First-principles data

Calculations on cubic HfRuRhGa in F-43m, no. 216 with HSE06 yield a computed electronic band gap of 0.0 eV.
With HSE06, we obtain for hexagonal BaPdO₃ in P6₃mc, no. 186 a computed electronic band gap of 3.4 eV.
With HSE06, we obtain for orthorhombic Li₂SnO₃ in Cmmm, no. 65 a computed electronic band gap of 4.1 eV.
Calculations on rock-salt ThN with HSE06 yield a computed electronic band gap of 0.0 eV.